Calculated properties

Pb<sub>2</sub>FeNbO<sub>6</sub> (space group P4/mmm, tetragonal), +1% uniaxial strain along [001] | SevenNet-0 (machine-learned potential) (remark: not the ground state) | V/N: 13.4 Å^3/atom